Simulation summary

Task: estimate the r2SCAN result for a Si vacancy with added 2 H near the interface of SiO2 on the polar faces of 4H-SiC (0.7 Å into the 4H-SiC from interface 1, the Si face, (0001), of 4H-SiC against SiO2) (remark: one site in one model; includes a wider rearrangement of the stack; its rebonding leaves an atom further out short of a bond; a broken-symmetry spin state; not checked against measurements).
Answer: binding energy against dissociation into 2 free H atoms (positive = bound), with charge -1 conserved 8.24 eV